[HISS] interstitial O in amorphous InGaZnO4, at a site where it rests at charge 0 as a peroxide ion, with O bonded to Ga at 1.85 Å, In at 2.28 Å, In at 2.29 Å, and O bonded to Zn at 1.96 Å, In at 2.22 Å (remark: a learned potential made the glass; not checked against measurements, and a related check on crystals missed; a single hole may be bound too weakly; one site in one model): transition level below conduction band (0/-1) = 0.92 eV, transition level below conduction band (-1/-2) = 2.00 eV, transition level above valence band (0/-1) = 2.51 eV, transition level above valence band (-1/-2) = 1.43 eV